DFT results

At the vdW-DF2 level, ordered AlSBr$_{0.25}$Cl$_{0.25}$I$_{0.5}$ (space group P1) shows a formation energy per atom of -1.34 eV/atom.
At the hybrid DFT (HSE06) level, RbCeTe2 (space group R-3m) shows a calculated bandgap energy of 2.12 eV.
At the DFT (PBEsol) level, HfW$_3$N$_4$ (space group C2/m) shows a density of electronic states g(E) within roughly 0.2 eV on either side of the Fermi level of 0.381 states/eV per atom.
At the PBEsol+DMFT level, Ti$_3$IrN (space group Pm$\bar{3}$m) shows a calculated bandgap energy of 0.00 eV.
At the hybrid DFT (HSE06) level, tetragonal CaWO$_4$ (sheared by +2.25% between the [110] and [001] axes) shows a calculated bandgap energy of 5.59 eV.
At the r2SCAN+D3(BJ) level, C$_{10}$H$_{12}$P$_2$ (space group P$\bar{1}$) shows a mass per unit volume of 1.300 g/cm³, a mean nearest-neighbour distance of 1.181 Å, a cell length c of 9.999 Å and a mean first-shell distance at the P site of 1.625 Å.
At the MS-PBEl level, Ba$_2$TaGeO$_6$ (space group P4/mmm) shows an average volume per atom of 14.0 Å³ per atom.
According to PET-OMat-S (machine-learned potential), LuBiC$_3$N$_6$ (space group R3) (-1% isotropic strain within the (0001) plane) has an average volume per atom of 16.4 Å³ per atom.
At the hybrid DFT (HSE06) level, TaAg$_6$Sb (space group P4/mmm) (remark: doubtful: it relaxed to a cell whose proportions differ from the given one's by over 8%) shows a bulk modulus B$_0$ of 101 GPa.
At the MACE-MPA-0 (machine-learned potential) level, Ca$_3$Fe$_2$O$_5$Br$_2$ (space group I4/mmm) shows an average volume per atom of 16.5 Å³ per atom.
According to hybrid DFT (HSE06), Ni$_2$AgCuSn$_4$ (space group P$\bar{3}$m1) has an average volume per atom of 18.8 Å³ per atom.
According to MACE-MPA-0 (machine-learned potential), Lu$_2$SbO$_2$ (space group I4/mmm) has a bulk modulus B$_0$ of 95 GPa.